MgCd4Zn3Te8 (No. 156) / PBEsol / volume 31.7 Å³/atom